Calculated properties

1. Ti5Te [Cmmm], (100) surface, 4.0 Å film: r2SCAN+SOC surface formation energy 1.5 J/m^2
2. monoclinic silicon(IV) selenide [P2₁/c, monoclinic], substitutional Ir on the Si site (Ir_Si) (site 2 of 2), site fraction 1/8: PBEsol (remark: doubtful: it includes the strain energy of another functional's geometry) substitution energy 2.7 eV
3. hexagonal WTaSe₃Te [P6̄m2, hexagonal]: LDA D(E) averaged from about 0.4 eV below to about 0.4 eV above EF 0.431 states/eV per atom
4. GaPbIO6 [P312], (11-20) surface, 10.3 Å film: r2SCAN+rVV10 computed energy gap 2.5 eV